r2SCAN + Boltzmann transport run on Li₂AuGa [F4̄3m] (remark: this method missed its lab check) finished: electron mean free path at 295 K, as ρλ over the phonon-limited resistivity = 10.5 nm, current-weighted electron mean free path at 295 K = 10.9 nm
r2SCAN+rVV10 run on hydroxylated rutile SnO2(110), with 4.7 terminal OH and 4.7 bridging OH per nm², after replacing 9.3 OH per nm² by F, removal of one surface atom as SnF4(g), 1.29 nm^2 surface supercell (remark: not checked against measurements; an upper bound; sensitive to the slab's thickness) finished: removal energy (at the easiest site found, with any ligands taken from the surface) = 7.45 eV